Computed values

LAK on r2SCAN geometries run on amorphous indium gallium zinc oxide with an atomic ratio of In:Ga:Zn = 1:3:6, In atom (neighbours O at 2.06, 2.08, 2.14, 2.23, 2.30 and 2.32 Å; nearest metal Zn at 3.01 Å; 4.32 Å from the defect) at an O vacancy holding two H (charge +1; as two H on metals; the missing O was bonded to 4 Zn; nearest metals Zn at 1.8 Å, Zn at 2.1 Å, Zn at 2.5 Å, Zn at 2.8 Å and Ga at 3.4 Å) (remark: a learned potential made the glass; the structure isn't a minimum in HSE06; the isotropic part lacks core polarization; this form is never the stable one in HSE06) finished: ¹¹⁵In Fermi contact hyperfine coupling = -82.0 MHz, weakest principal hyperfine coupling to the indium-115 nucleus = -79.0 MHz, principal ¹¹⁵In hyperfine coupling constant of intermediate magnitude = -83.0 MHz, principal value of A(¹¹⁵In) with the largest magnitude = -84.0 MHz